Computed values

DFT (r2SCAN) predicts that the tetragonal CaZn₁₁ (2 1 0) surface in I4₁/amd has a vacuum work function of 4.06 eV. DFT (r2SCAN) predicts that the tetragonal Mn₈Co (3 0 1) surface in I4/mmm has a vacuum work function of 4.43 eV. DFT (r2SCAN) predicts that the tetragonal Zr₂Pd₃Cd (1 1 0) surface in P4mm has a vacuum work function of 4.26 eV. DFT (r2SCAN) predicts that the (11-26) surface of Mn3CrSe6 in R-3 has a vacuum work function of 5.15 eV. DFT (r2SCAN) gives the (211) surface of Cu8Al in I4/mmm a vacuum work function of 4.47 eV. DFT (r2SCAN) predicts that the monoclinic Hf₅ZrN₅ (1 0 1) surface in C2/m has a vacuum work function of 2.60 eV. DFT (r2SCAN) gives the (111) surface of Fe5Ga2Si in P4/mmm a vacuum work function of 4.33 eV. DFT (PBEsol) gives the NiAs-type TiS (101̄2) surface a vacuum work function of 3.62 eV. DFT (r2SCAN) predicts that the orthorhombic La₃Mg₄Si₄ (1 0 7) surface in Immm has a vacuum work function of 3.50 eV. DFT (PBEsol) gives the TiNiSi-type LaPdSn (0 1 0) surface a vacuum work function of 3.61 eV. DFT (r2SCAN) predicts that the orthorhombic LiZn₃Ga (1 5 0) surface in Cmcm has a vacuum work function of 4.11 eV. r2SCAN+rVV10 predicts that the rhombohedral Ca₂Pd₃ (011̄5) surface in R3̄m has a vacuum work function of 2.75 eV. DFT (r2SCAN) gives the monoclinic Ba₄GaO (1 0 1̄) surface in P2₁/m a vacuum work function of 2.26 eV. r2SCAN+rVV10 gives the (101) surface of Dy3TlS in Pnma a vacuum work function of 3.27 eV. DFT (r2SCAN) predicts that the hexagonal CaAg₂Zn₃ (202̄1) surface in P6/mmm has a vacuum work function of 3.65 eV. DFT (r2SCAN) predicts that the CaBe2Ge2-type PrNi₂As₂ (1 0 0) surface (non-spin-polarized) has a vacuum work function of 4.01 eV. DFT (r2SCAN) predicts that the tetragonal La₃Cu₄As₄O₂ (1 0 3) surface in I4/mmm has a vacuum work function of 4.60 eV. DFT (r2SCAN) predicts that the monoclinic Fe₈Co₂Si (1 1 2) surface in C2/m has a vacuum work function of 4.82 eV. r2SCAN+rVV10 predicts that the tetragonal Na₃Cd₅ (1 1 4) surface in I4̄m2 has a vacuum work function of 2.90 eV. DFT (r2SCAN) gives the orthorhombic Hf₃PtN (1 2 1) surface in Pnma a vacuum work function of 3.04 eV. DFT (r2SCAN) predicts that the hexagonal HfSn₂ (112̄1) surface in P6₂22 has a vacuum work function of 4.18 eV. DFT (r2SCAN) gives the rhombohedral YHfN₂ (101̄4) surface in R3̄m a vacuum work function of 1.61 eV. DFT (PBEsol) predicts that the (100) surface of Sr3AgZn in P21/m has a vacuum work function of 2.68 eV. r2SCAN+rVV10 gives the (113) surface of TiW7 in P4/mmm a vacuum work function of 4.52 eV. r2SCAN+D4 gives the (10-1) surface of Ge5Te6 in C2/m a vacuum work function of 4.91 eV. DFT (r2SCAN) predicts that the (310) surface of A15 Mo3Si in Pm-3n has a vacuum work function of 4.35 eV. DFT (r2SCAN) predicts that the tetragonal Fe₆AlGe (1 1 2) surface in P4/mmm has a vacuum work function of 4.69 eV. DFT (r2SCAN) gives the tetragonal Y₄ZrN₅ (0 0 1) surface in I4/m a vacuum work function of 1.80 eV. DFT (r2SCAN) predicts that the monoclinic Ti₂Nb₂C₃ (1 0 1) surface in C2/m has a vacuum work function of 4.16 eV. r2SCAN+rVV10 predicts that the orthorhombic KBa₂O (0 2 1) surface in Cmme has a vacuum work function of 2.41 eV. DFT (r2SCAN) gives the (010) surface of LaNiIn4 in Cmcm (no spin) a vacuum work function of 4.04 eV. DFT (r2SCAN) gives the (310) surface of Ti3SnO in Pm-3m a vacuum work function of 3.58 eV.